Calculated properties

We ran rev-vdW-DF2//r²SCAN+rVV10 on the reaction Sc* + 3 F* + 3 Ga(NMe2)3(g) → Sc vacancy + Sc(NMe2)3(g) + 3 GaF(NMe2)2(g) at a top Sc atom (originally bonded to 5 F) on 5-coordinated surface site of ScF3 (100) (periodic surface cell, 1.62 nm² in area) (remark: r2SCAN+rVV10 missed its lab check on which materials etch; includes a rearrangement of the surface; the vacancy's form may be peculiar to r2SCAN+rVV10) and found that its overall reaction energy, normalized per atom removed is 6.92 eV. When randomly distributed Rh_Ni substitutional defects in orthorhombic nickel silicide (NiSi) (space group Pnma, orthorhombic) (12.0 defects per 100 lattice sites, i.e. 24% of the Ni sublattice) is calculated with PBEsol (remark: a cell changed shape, which a film might not allow), the minimum Rh–Rh nearest-neighbor distance is 2.75 Å, the smallest separation between any rhodium atom and its nearest nickel neighbour is 2.68 Å, the smallest separation between any rhodium atom and its nearest silicon neighbour is 2.28 Å, the minimum Ni–Ni nearest-neighbor distance is 2.64 Å, the smallest separation between any nickel atom and its nearest silicon neighbour is 2.21 Å and the minimum Si–Si nearest-neighbor distance is 2.57 Å. We ran r2SCAN on an In atom (bonded to 5 O; to 6 O without the defect; 2.69 Å from the defect) at an O vacancy holding one H (charge +1; as H on metal; the missing O was bonded to 3 In and 1 Zn; nearest metals In at 2.0 Å, In at 2.3 Å, Zn at 2.6 Å, In at 2.7 Å and In at 3.6 Å) in amorphous In-Zn mixed oxide with a molar In-to-Zn ratio of 1:3 (remark: not checked against measurements; a learned potential made the glass; without the cell's charged background, about 0.2 eV higher per unit of positive charge; with the core hole its sign may differ) and found that its initial-state indium 1s core-electron binding energy minus its mean value in the film without defects is 0.16 eV and its initial-state In 1s core-level binding energy shift relative to the same atom in the defect-free structure is 0.17 eV. When the reaction Si-H + NH3 → Si-NH2 + H2 of one molecule with one Si-H bond in hydrogenated amorphous silicon (a-Si:H) containing 10% hydrogen (H12Si108 supercell) (one 1.51 Å Si–H bond chosen for a low-energy product, attacked Si bonded to 1 H and 3 Si, leaving H bonded to 1 Si) is calculated with transition-state theory on r²SCAN+rVV10 (remark: not checked against measurements; a learned potential made the glass; may be several orders of magnitude too high; the highest of 2 saddles; no tunnelling or back reaction), the log10 of the first-order rate constant in s⁻¹ at 25 °C for a molecule adjacent to the bond is 0.8. When gaseous Nb(CH3CH(CH3)O)((CH3)3CN)(N(CH3)2)2 is calculated with ωB97X-D3(BJ), the dipole moment is 0.25 D. When the reaction CH* → C* + H* on Co/Si-terminated CoSi(100) precovered with 15.4 Si per nm² (1.17 nm² cell) is calculated with RPBE//rev-vdW-DF2 (remark: not checked against measurements; the surface itself rearranges; the layer rearranges into a higher form than its reference, and a lower one may exist), the reaction energy relative to isolated adsorbed species, without coadsorbate interactions is 0.77 eV. We ran RPBE on r²SCAN geometries on magnesium at the titanium position (Mg_Ti) in orthorhombic titanium silicide (TiSi) (space group Pnma, orthorhombic) (element-rich limits at μ_i = μ_i(pure element) or where a vacancy formation energy reaches zero, other compounds neglected) (remark: not checked against measurements) and found that its Mg impurity formation energy in the Ti-rich limit, referenced to bulk Mg is 2.26 eV and its Mg impurity formation energy in the Si-rich limit, referenced to bulk Mg is 0.78 eV. When potassium at the aluminum position (K_Al) in cubic ordered In0.25Al0.75As (space group P-43m, cubic) (alloy with an ordered atomic arrangement) is calculated with r2SCAN, the number of unpaired electrons (q = -1) is 1 and the number of unpaired electrons (q = -2) is 0.0. When an ordered monolayer of the alcohol C8H18O (R-OH → RO* + ½ H2, R = octyl) on bare Mo(110) (3.58 molecules per nm², 1 per cell) is calculated with BEEF-vdW on rev-vdW-DF2 geometries (remark: this kind of calculation missed its lab check; such changes were mostly too negative), the ΔΦ is -1.57 eV. When an O atom (bonded to H and C, and to Al of the surface) of intact adsorbed EtOH on bare, unpassivated amorphous Al2O3 (adsorption density 0.90 nm⁻²) is calculated with HSE06 ΔSCF on r²SCAN+rVV10 geometries (remark: one small patch, and a learned potential made the glass; at best metastable, as a reacted form is lower), the O 1s binding energy (referenced to the vacuum level of the adsorbate-free surface, calibrated to one measured line) is 540.54 eV and the O 1s CLS relative to the substrate component is 3.71 eV. When the gas-phase dissociative ionization e⁻ + BMe2(dmp) → BMe2⁺ + dmp + 2 e⁻ (dmp: 3-dimethylaminopropyl) is calculated with ωB97M-V//ωB97X-D3(BJ) (remark: not checked against measurements), the thermodynamic threshold energy at 0 K is 10.85 eV. When V_O near the a-Y2O3/a-SiO2 interface (a-SiO2 side, 3.0 Å from interface 1, site with 2 Si nearest neighbors) is calculated with TASK (remark: one site in one model; a metastable level in HSE06; a nearby site is lower; a lower state of another sort isn't counted; includes a wider rearrangement of the stack; not converged with the cell's size; the same calculation in HSE06 missed its lab check), the (+2/+1) charge transition level above the a-Y2O3 VBM is 3.08 eV. We ran HSE06 on r²SCAN+rVV10 geometries on polar orthorhombic (Pca21) ZrO2 with La on 3.12% of the cation sites, Sc on 3.12% of the cation sites and compensating vacancies on 1.56% of the O sites (stress-free, one quasi-random Zr30LaScO63 cell, uniform polarization reversal with the polar and spacer layers swapping roles) and found that its computed band gap E_g (at the transition state) is 5.07 eV. We ran PBEsol on r²SCAN geometries on V migration by the vacancy mechanism in NbB2 (space group P6/mmm) (on Nb's site, paired with a vacancy of Nb) (remark: not checked against measurements; activation energies built on it missed their lab check) and found that its migration energy in the (001) plane is 5.86 eV, its upper limit on the migration energy for diffusion in all three dimensions is 8.57 eV and its energy of the highest solute–vacancy exchange transition state above the lowest-energy solute–vacancy pair is 4.51 eV. When polar orthorhombic (Pca21) HfO2 with Al on 12.5% of the cation sites and W on 6.25% of the cation sites (0 GPa, Hf26Al4W2O64 quasirandom supercell, single configuration, single domain, 1-axis on the long axis, 3-axis on the polarization vector as defined from cubic fluorite) is calculated with PBEsol (remark: not checked against measurements), the e33 is -2.02 C/m2, the e31 is -3.28 C/m2, the e32 is -2.17 C/m2, the e15 is -0.62 C/m2 and the e24 is 0.61 C/m2. We ran r²SCAN+rVV10//rev-vdW-DF2 on OH_ads → H_ads + O_ads on HfN(100), Hf/N-terminated (remark: not checked against measurements) and found that its reaction energy relative to isolated adsorbed species, without coadsorbate interactions is -0.02 eV.